Computed values

At the PBE0@PBE level, a neutral I vacancy in matlockite-type BaFI (P4/nmm) (24-atom cell) shows a theoretical largest energy gap near the Fermi level of 3.716 eV, a theoretical HOMO-LUMO gap of 1.456 eV, a net spin magnetic moment per cell of 1 μB and a maximum local spin moment of 0.014 μB.
According to r2SCAN+D3(BJ), Bi on the Se site (site 4 of 4) in InGa₃Se₄ (P3m1, No. 156) (1 of 16 replaced) (remark: doubtful) has a net spin magnetic moment per cell of 0.334 μB and a maximum local spin moment of 0.031 μB.
At the DFT (PBEsol) level, W₂MoSi₆ (100) (C2/m, No. 12) (slab thickness = 17.6 Å) shows a theoretical VBM–CBM gap of 0.00 eV.
According to PET-MAD-S 1.6 (machine-learned potential), YSc₆AlN₈ (Fm-3m, No. 225) has a GH of 154.6 GPa, a Hill Young's modulus EH of 366.7 GPa, an ω_max(Γ) of the simulation cell of 651.9 cm⁻¹ and an energy relative to the composition-weighted average of Sc₃AlN₄ and YSc₃N₄ in their Pm-3m forms of -30.79 meV per atom.
At the SevenNet-l3i5 (machine-learned potential) level, MgZnGe4O10 (Amm2) shows a GH of 65.89 GPa, a Hill Young's modulus EH of 174.1 GPa, an ω_max(Γ) of the simulation cell of 805.0 cm⁻¹, an energy relative to the composition-weighted average of MgGe₂O₅ and ZnGe₂O₅ in their Cmcm forms of 0.737 meV per atom, a Voigt-Reuss-Hill Poisson ratio ν_VRH of 0.321 and an aggregate compressional wave velocity VP of 7.041 km s⁻¹.
At the DFT-LDA level, a sheet of NiPS3 (C2/m) (1 layer) (remark: not the ground state) shows an average DOS within approximately ±0.2 eV of the Fermi level of 0.638 states/eV per atom and a maximum local spin moment of 0.001 μB.
At the PET-OMat-S (machine-learned potential) level, a neutral H interstitial defect in HfZrCN (P3m1, No. 156) (36-atom host supercell, chemical potentials taken from the elemental phases) shows an E_form of 0.51 eV.
According to DFT (PBE), Bi on the Pt site in CdPtF₆ (R-3, No. 148) (1 of 4 replaced) has a net spin magnetic moment per cell of 1 μB and a maximum local spin moment of 0.178 μB.
According to DFT (PBE), ScInN₂ (11-20) (R-3m, No. 166) (slab thickness = 14.8 Å) has a theoretical lowest direct band-gap energy E_dir of 0.476 eV.
According to r2SCAN meta-GGA, a neutral Zr antisite on the Ti site (site 1 of 2) in ZrTi₃Si₈ (Amm2, No. 38) (calculated in a cell of 36 atoms) has a mean outward relaxation of the nearest neighbours around the defect of 0.049 Å and a maximum host-atom displacement of 0.071 Å.
According to DFT (PBE), the (010) surface of PtPdCu2 (C2/m) (8.2 Å film) has a surface energy of 1.72 J/m².
According to SCAN, N substituting for O (site 2 of 5) in HfWO5 (Pm) (20% N) (remark: doubtful) has an average DOS within approximately ±0.4 eV of the Fermi level of 0.554 states/eV per atom.
At the HSE06@PBE level, LuN (001) (Fm-3m, No. 225) (slab thickness = 4.7 Å) shows a theoretical VBM–CBM gap of 1.71 eV. Experiment gives bulk LuN (rock-salt, Fm-3m) a band gap of 1.6 eV.
According to DFT (PBEsol), P on the S site in wurtzite ZnS (P6₃mc, No. 186) (P doping level: 5.56%) (remark: doubtful) has a net spin magnetic moment per cell of 0.004 μB and a maximum local spin moment of 0.001 μB.
According to optB88-vdW, WAsBr (P6₃mc, No. 186) has a mh* (harmonic average over directions) of 1.434 m_e.
At the HSE06@PBE level, Na₄ZnCdS₄ (001) (I222, No. 23) (slab thickness = 21.8 Å) shows an ionization potential of 5.55 eV.
According to DFT (PBEsol), SnGe₃Te₄ (010) (Cm, No. 8) (slab thickness = 8.4 Å) has a surface energy of 0.33 J/m².
At the r2SCAN+rVV10 level, a sheet of GeBiSbTe₄ (R3m, No. 160) (2L) (remark: doubtful) shows an ionization potential of 4.83 eV.
According to DFT (PBEsol), ScAlIn₂O₆ (Cm, No. 8) has an electron effective mass m* of 0.30 m_e.
At the DFT (PBEsol) level, a neutral P antisite on the In site (next to 3 As and 1 P) in In₆PAs₅ (C222, No. 21) (24-atom host supercell, chemical potentials taken from the elemental phases) (remark: doubtful: it includes the strain energy of another functional's geometry) shows an E_form of 1.86 eV.
According to DFT (PBEsol), Cd₆SSe₃Te₂ (P3m1, No. 156) has a theoretical HOMO-LUMO gap of 0.032 eV.
At the r2SCAN meta-GGA level, TaNbO₅ (Pmc2₁, No. 26) (remark: doubtful: it includes the strain energy of another functional's geometry) shows an energy relative to the composition-weighted average of Ta₂O₅ and Nb₂O₅ in their Pbam forms of 1.732 meV per atom.
According to DFT (PBE), Si on the P site in NbPO₅ (P4/nmm, No. 129) (1 of 4 replaced) (remark: doubtful: it includes the strain energy of another functional's geometry) has a substitutional energy of 0.72 eV.
At the DFT (PBE) level, InGa₂P₃ (010) (Imm2, No. 44) (slab thickness = 11.8 Å) shows an ionization potential of 5.30 eV.
According to DFT-LDA, Br substituting for S in In2Ga2SSe3 (P3m1) (1 in 4) (remark: doubtful: the moment doesn't fit the electron count, so bands are partly filled on this k-mesh) has a net spin magnetic moment per cell of 0.556 μB and a maximum local spin moment of 0.082 μB.
According to rev-vdW-DF2, a sheet of 2H-WTe2 (P63/mmc) (2 layers) has an electron effective mass m* of 0.46 m_e.
At the PBE+D3(BJ) level, WMoS₂Te₂ (Pm, No. 6) shows an average DOS within approximately ±0.4 eV of the Fermi level of 0.304 states/eV per atom.
According to PBE+D3(BJ), the neutral Ga self-interstitial in Ga₂TeSe (P3m1, No. 156) (48-atom host supercell, chemical potentials taken from the elemental phases) has an E_form of 1.27 eV.
According to PBE+D3(BJ), a neutral F interstitial defect in SnGeO₄ (Cmmm, No. 65) (calculated in a cell of 24 atoms) has a net spin magnetic moment per cell of 1 μB and a maximum local spin moment of 0.758 μB.
At the DFT (PBE) level, a neutral Ta vacancy defect (site 3 of 4) in Ta₅NbN₆ (P-6, No. 174) (calculated in a cell of 36 atoms) shows an average DOS within approximately ±0.4 eV of the Fermi level of 0.196 states/eV per atom.
At the r2SCAN meta-GGA level, Mg on the Al site in CuPt-ordered GaAlAs₂ (1 of 7 replaced) (remark: doubtful: it includes the strain energy of another functional's geometry) shows a substitutional energy of 0.95 eV.
According to DFT (PBEsol), CrFeO₃ (R-3, No. 148) has an a of 4.964 Å and a unit cell dimension c of 13.52 Å.